First-principles data

When InTaO3 (R3) is calculated with DFT (r2SCAN), the D<sub>calc</sub> is 7.67 g/cm³, the energy above the convex hull of competing phases is 49 meV atom⁻¹ and the atomization energy per atom is 6.22 eV per atom.
We ran r2SCAN+rVV10 on orthorhombic Fe<sub>2</sub>RbTe<sub>3</sub> (Cmcm) and found that its ΔE<sub>f</sub> is -0.5 eV per atom.
We ran DFT (r2SCAN) on triclinic RuYCa<sub>2</sub>O<sub>6</sub> (P1) and found that its cell volume per atom is 13 Å^3/atom.
We ran hybrid DFT (HSE06) on orthorhombic FeK<sub>2</sub>O<sub>3</sub> (Cmcm) and found that its HSE06 band gap is 1.84 eV.
We ran DFT (r2SCAN) on cubic Ni<sub>3</sub>MgH (Pm-3m) and found that its max. atomic moment is 0.32 μB, its μ_0M_s is 0.19 T, its magnitude of the spin polarization at the Fermi level is 80 % and its energy advantage of parallel spin alignment over the best alternative arrangement is 21 meV per magnetic atom.
We ran DFT (r2SCAN) on orthorhombic ZnAu<sub>3</sub> (Pmmn) and found that its calculated band-gap energy is 0.0 eV.
When CoMnS2 (I-42d) is calculated with hybrid DFT (HSE06), the calculated smallest direct gap is 2.72 eV.
When orthorhombic SrCl<sub>2</sub>O<sub>6</sub> (Fdd2) is calculated with DD-r2SCANH with spin-orbit coupling, the calculated band-gap energy is 9.6 eV.
When cubic GaNiMnMg (F-43m) is calculated with DFT (r2SCAN), the max. atomic moment is 3.84 μB, the μ_0M_s is 0.87 T, the magnitude of the spin polarization at the Fermi level is 31 % and the energy advantage of parallel spin alignment over the best alternative arrangement is 105.1 meV per magnetic atom.
When tetragonal Be<sub>4</sub>NiFe (P4/mmm) is calculated with DFT (r2SCAN), the net magnetic moment μ is 0.4 μB per atom.
When tetragonal W<sub>5</sub>Hf<sub>3</sub>Si<sub>2</sub>H<sub>10</sub> (P4mm) is calculated with DFT (r2SCAN), the ΔE<sub>f</sub> is -0.2 eV per atom.
When rhombohedral Ni<sub>3</sub>Fe<sub>3</sub>Ge<sub>2</sub> (R3m) is calculated with DFT (r2SCAN), the cell volume per atom is 12 Å^3/atom.
We ran r2SCAN+rVV10 on orthorhombic ordered CoTe<sub>0.5</sub>S<sub>0.5</sub> (Pmmn) and found that its ΔE<sub>f</sub> is -0.2 eV per atom.
When LaCoGeH (P4/nmm) is calculated with DFT (r2SCAN), the cell volume per atom is 16 Å^3/atom.
When orthorhombic PdFeKF<sub>6</sub> (Pmna) is calculated with r2SCANh, the cell volume per atom is 15 Å^3/atom.
When tetragonal FeGe<sub>2</sub>N<sub>4</sub> (I-42d) is calculated with DFT (r2SCAN), the D<sub>calc</sub> is 5.25 g/cm³, the energy above the convex hull of competing phases is 284 meV atom⁻¹, the atomization energy per atom is 4.38 eV per atom and the DOS(E<sub>F</sub>) is 0.27 per eV per atom.
When orthorhombic VTiCoS<sub>4</sub> (Imma) is calculated with DFT (r2SCAN), the max. atomic moment is 2.16 μB, the μ_0M_s is 0.00 T, the magnitude of the spin polarization at the Fermi level is 100 % and the energy advantage of parallel spin alignment over the best alternative arrangement is -118 meV per magnetic atom.
We ran DFT (r2SCAN) on rhombohedral Ir<sub>17</sub>Mo<sub>2</sub>U (R-3m) and found that its cell volume per atom is 15 Å^3/atom.
When Re3BC (Cmcm) is calculated with DFT (r2SCAN), the cell volume per atom is 11 Å^3/atom.
We ran r2SCAN+U on tetragonal MnZnO<sub>2</sub> (P4<sub>1</sub>2<sub>1</sub>2) and found that its D<sub>calc</sub> is 4.82 g/cm³ and its energy above the convex hull of competing phases is 41 meV atom⁻¹.
We ran DFT (r2SCAN) on LiNi3 (P63/mmc) and found that its D<sub>calc</sub> is 7.19 g/cm³, its atomization energy per atom is 3.80 eV per atom and its DOS(E<sub>F</sub>) is 0.616 per eV per atom.
We ran DFT (r2SCAN) on BaAl2Si2 (Cmcm) and found that its ΔE<sub>f</sub> is -0.3 eV per atom.
We ran DFT (r2SCAN) on tetragonal Ag<sub>4</sub>Rh<sub>8</sub>Te<sub>5</sub> (I4/m) and found that its cell volume per atom is 18 Å^3/atom.
When monoclinic BaCO<sub>3</sub> is calculated with DFT-PBE, the calculated smallest direct gap is 4.60 eV.
When cubic RuFeBa<sub>2</sub>O<sub>6</sub> (Fm-3m) is calculated with r2SCAN+U, the net magnetic moment μ is 0.0 μB per atom.
We ran derived from diffusion Monte Carlo on cohesion (with LDA's fixed nodes, against r2SCAN) on rhombohedral NaSbTe<sub>2</sub> (R-3m) and found that its decrease in E<sub>coh</sub> on going to DMC is -0.02 eV per atom.
We ran PBE0 on CuFe2Ge2N5 (C2) and found that its E<sub>g</sub>^PBE0 is 3.13 eV.
We ran r2SCAN+rVV10 on orthorhombic BaHAt (Pnma) and found that its cell volume per atom is 32 Å^3/atom.
When rhombohedral ThCr<sub>3</sub>Cs<sub>2</sub>O<sub>12</sub> (R32) is calculated with DFT (r2SCAN), the D<sub>calc</sub> is 3.93 g/cm³, the energy above the convex hull of competing phases is 13 meV atom⁻¹ and the atomization energy per atom is 5.20 eV per atom.
We ran DFT-PBEsol on orthorhombic Pd<sub>2</sub>FeSe<sub>2</sub> (Ibam) and found that its cell volume per atom is 15 Å^3/atom.
When VF3 (R-3c) is calculated with DFT-PBE, the max. atomic moment is 1.53 μB, the μ_0M_s is 0.43 T, the magnitude of the spin polarization at the Fermi level is 100 % and the energy advantage of parallel spin alignment over the best alternative arrangement is 21 meV per magnetic atom.
When pyrochlore Ni<sub>2</sub>Hg<sub>2</sub>SF<sub>6</sub> is calculated with DFT (r2SCAN), the D<sub>calc</sub> is 7.17 g/cm³, the energy above the convex hull of competing phases is -27 meV atom⁻¹ and the atomization energy per atom is 3.44 eV per atom.